According to HSE06-D3(BJ)//r²SCAN+rVV10, the reaction O-H* + GeH4 → O-GeH3* + H2 on amorphous SiO2 with 4.1 OH/nm² (slab cell with a surface area of 1.45 nm²) (remark: r2SCAN+rVV10 missed its lab check on barriers; one patch of a glass that a learned potential made; the slab has a lower form) has a transition-state energy (relative to the separated reactants) of 1.41 eV.